SrMg6La5 [Immm]; r²SCAN+SOC; density of states within about 0.4 eV of the Fermi energy 1.001 states/eV per atom
ZrCl, neutral Zr vacancy in a sheet, simulation box of 36 atoms; SOGGA; density of states within about 0.4 eV of the Fermi energy 0.482 states/eV per atom
Pd2AuSn [P4/mmm], neutral Pd-on-Au antisite, 32-atom cell; DFT-PBEsol; density of states within about 0.4 eV of the Fermi energy 0.490 states/eV per atom
tetragonal Ca2MnPt4Ga3 [P-4m2, tetragonal]; DFT-PBEsol; density of states within about 0.4 eV of the Fermi energy 0.453 states/eV per atom; spin polarisation in the vicinity of the Fermi level -11.67 %; highest spin magnetic moment among all atomic sites 3.706 μ_B
D022 VAl3 [I4/mmm], Fe substituting for V, 1 in 9; DFT-r2SCAN; density of states within about 0.4 eV of the Fermi energy 0.212 states/eV per atom; spin polarisation in the vicinity of the Fermi level 12.03 %; net spin magnetisation per cell 2.219 μ_B; highest spin magnetic moment among all atomic sites 2.329 μ_B
VTiTaC3 [P3m1]; DFT-PBEsol; density of states within about 0.4 eV of the Fermi energy 0.356 states/eV per atom
monoclinic Ba4AgGe [C2/c, monoclinic], neutral Ba vacancy (site 1 of 2), simulation box of 24 atoms; DFT-PBEsol; density of states within about 0.4 eV of the Fermi energy 0.960 states/eV per atom
1T-NbS2 [P-3m1, trigonal], substitutional Pt on the Nb site, on 1 of 9 sublattice sites; GFN1-xTB (tight binding); density of states within about 0.4 eV of the Fermi energy 0.928 states/eV per atom